Calculated properties

[PBE0-D3(BJ)] gas-phase reaction Lu(OEt)3 → Lu(OEt)2 + OEt: Lu-O bond distance to the departing ligand in the reactant complex = 1.991 angstrom, Wiberg-Mayer bond order to the leaving group (total) = 0.91, relaxed force constant of the breaking bond = 319 N/m, net charge on the dissociating ligand in the undissociated reactant from Bader analysis = -0.74 e, bond snapping energy (electronic, unrelaxed fragments) = 439 kJ/mol
[PBE0-D3(BJ)] gas-phase reaction Lu(OiPr)3 → Lu(OiPr)2 + OiPr: Lu-O bond distance to the departing ligand in the reactant complex = 1.991 angstrom, Wiberg-Mayer bond order to the leaving group (total) = 0.92, relaxed force constant of the breaking bond = 317 N/m, net charge on the dissociating ligand in the undissociated reactant from Bader analysis = -0.74 e, bond snapping energy (electronic, unrelaxed fragments) = 446 kJ/mol